First-principles data

| Formula | Case | Theory | Remark | Result |
|---|---|---|---|---|
| rutile GeO2 | Ga replacing Ge (Ga_Ge), net spin 1 μB at charge 0 and 0 μB at charge -1 | HSE06 | - | (0/1-) charge transition level above the VBM 0.24 eV; (0/1-) charge transition level below the CBM 3.53 eV |
| zircon (ZrSiO4) | missing Zr atom complexed with P replacing Si (v_Zr–P_Si), charge 0, spin 1/2, about C1 symmetry | HSE06 | this charge is never the stable one | total oxygen spin population 1.01 electrons; total phosphorus spin population 0.00 electrons; total silicon spin population -0.01 electrons; total zirconium spin population -0.01 electrons |
| amorphous indium-gallium oxide (1:5 In:Ga) | O atom (neighbours Ga at 1.89 Å (which has 4 O), Ga at 1.92 Å (4 O), Ga at 1.96 Å (4 O); H at 2.20 Å; 1.86 Å from the defect) at an O vacancy holding one H (charge +1; as H on metal; the missing O was bonded to 3 Ga; nearest metals Ga at 1.8 Å, Ga at 1.9 Å, Ga at 2.2 Å, Ga at 3.6 Å and Ga at 3.8 Å) | LAK on r2SCAN geometries | such values missed their lab check; a learned potential made the glass | electric quadrupole coupling constant C_Q of the O-17 nucleus 5.42 MHz; electric field gradient asymmetry parameter 0.22 |
| SiO2 (amorphous, OH coverage 4.1 nm⁻²) | reaction O-H* + O-PO(OMe)2* → (O)2PO(OMe)* + MeOH (later ligand exchange; following O-H* + PO(OMe)3 → O-PO(OMe)2* + MeOH; the grafted P is bonded to one O of the surface), 1.45 nm² cell | r2SCAN+rVV10 | not checked against measurements; one patch of a glass that a learned potential made | energy of reaction including desorption of the gaseous product 0.86 eV; ΔE_rxn to the separated products at the best site found 0.71 eV; reaction energy with the products still adsorbed 0.48 eV; gaseous product desorption energy 0.38 eV |